DFT results

crystal & space group & system & theory & remark & result \\
\hline
Co$_{2}$Ge$_{2}$STe$_{3}$ & R3m, no. 160 & in the Sn$_{2}$Ge$_{2}$STe$_{3}$ lattice & SevenNet-0 (machine-learned potential) & - & lowest zone-centre optic mode frequency (negative when imaginary) -130.2 cm-1 \\
MgCdHgZnTe$_{4}$ & Pm, no. 6 & - & PBEsol+D3(BJ) & doubtful: it includes the strain energy of another functional's geometry & formation energy per atom -0.3 eV per atom \\